Simulation summary

a-Hf0.53Al0.25Zr0.22O1.875
functional: r2SCAN+rVV10
remark: a learned potential made the glass
mean Born effective charge of aluminum: 3.05 e
mean Born effective charge of hafnium: 4.94 e
mean Born effective charge of oxygen: -2.39 e
mean Born effective charge of zirconium: 5.00 e

amorphous Si86N14 at 2.564 g/cm³
functional: r2SCAN+rVV10
remark: a learned potential made the glass
constant-volume specific heat (harmonic approximation, 500 K): 0.850 J/g·K
constant-volume specific heat (harmonic approximation, 600 K): 0.879 J/g·K

amorphous HfO2, interstitial Ti
functional: hybrid DFT (HSE06)
remark: this method missed its lab check; a learned potential made the glass; only 2 of 5 sites gave a value
trap level σ over sites (vertical transition +2 → +1, energies from Ev): 0.09 eV
trap level σ over sites (vertical transition 0 → +1, energies from Ev): 0.55 eV

a-Hf0.57Al0.37Zr0.06O1.815
functional: DFT (r2SCAN)
remark: a learned potential made the glass
low-frequency dielectric constant: 18.096

a-Si0.54Mg0.26Ti0.2O1.74
functional: r2SCAN+rVV10
remark: a learned potential made the glass
constant-volume specific heat (harmonic approximation, 500 K): 0.953 J/g·K
constant-volume specific heat (harmonic approximation, 600 K): 1.01 J/g·K

a-As20Ge36Se44
functional: r2SCAN+rVV10
remark: a learned potential made the glass; this method failed its lab check; its conductivities tend to be low
AF thermal conductivity at 100 K: 0.160 W/mK
AF thermal conductivity at 150 K: 0.171 W/mK
AF thermal conductivity at 200 K: 0.176 W/mK
AF thermal conductivity at 250 K: 0.179 W/mK
AF thermal conductivity at 400 K: 0.182 W/mK
AF thermal conductivity at 500 K: 0.182 W/mK

a-Ta0.2857O0.7143, Au-on-Ta substitution (Au(Ta))
functional: hybrid DFT (HSE06)
remark: this method missed its lab check; a learned potential made the glass
trap level σ over sites (vertical transition 0 → -1, energies from Ev): 0.52 eV
trap level σ over sites (vertical transition -1 → -2, energies from Ev): 0.41 eV
trap level σ over sites (vertical transition -2 → -1, energies from Ev): 0.18 eV
trap level σ over sites (vertical transition -2 → -3, energies from Ev): 0.19 eV
trap level σ over sites (vertical transition -3 → -2, energies from Ev): 0.66 eV
trap level σ over sites (vertical transition -3 → -4, energies from Ev): 0.54 eV

a-As28Ge8Se24Te40
functional: r2SCAN+rVV10
remark: a learned potential made the glass
optical dielectric constant: 12.9
εs: 19.7